DFT results

trigonal Pt₃Zn₂Ga [P3̄m1] | DFT-r2SCAN | mean Bader charge (Pt): -0.76 e | mean Bader charge (Zn): 0.69 e | mean Bader charge (Ga): 0.89 e
monoclinic Ni₃Rh₂Se₈ [C2/m] | DFT-r2SCAN | magnetic moment: 0.00 μB/atom